DFT results

According to r2SCAN with half a core hole, an O atom (of a hydroxyl; neighbours Zn at 2.02 Å (which has 4 O), Zn at 2.12 Å (4 O), In at 2.15 Å (5 O); H at 0.978 Å; 0.98 Å from the defect) at interstitial H (charge +1; as a hydroxyl; nearest metals Zn at 2.3 Å, Zn at 2.4 Å, In at 2.6 Å, Zn at 2.7 Å and Ga at 2.9 Å) in InGaZnO4 (amorphous, low density, 4.75 g/cm³) (1 eV broadening, energies calibrated against the measured ZnO peak) (remark: not checked against measurements; a learned potential made the glass) has an O K-edge absorption intensity at the top of peak 1 of 3 (as a cross section) of 1.08 Mb, a peak absorption cross section at the oxygen K edge (2nd peak out of 3) of 1.27 Mb and an O K-edge absorption cross section at the 3rd of 3 peaks of 0.61 Mb.